{"compound": "amorphous InGaZnO4", "system": "H atom (neighbours Ga at 1.90 Å (which has 4 O), In at 1.97 Å (5 O); nearest O at 2.48 and 2.61 Å) at an O vacancy holding one H (charge +1; as H on metal; the missing O was bonded to 1 In and 2 Ga; nearest metals Ga at 1.9 Å, Ga at 2.1 Å, In at 2.3 Å, Zn at 2.8 Å and Zn at 3.1 Å)", "method": "LAK on r²SCAN geometries", "remark": "such values missed their lab check, which had only other elements; a learned potential made the glass; includes a lasting rearrangement of the glass", "²H quadrupolar coupling constant (C_Q) [MHz]": 0.046, "quadrupolar asymmetry parameter ηQ": 0.23}